We ran GGA-PBE on tetragonal Hg4SSeTe2 (P4/mmm, no. 123) and found that its N(E) within ~0.2 eV of E$_{F}$ is 0.569 states/eV per atom.